Computed values

Formula	Space group	Method	Formation energy [eV/atom]
Ba2MgAu4In3	P-4m2	r²SCAN	-0.64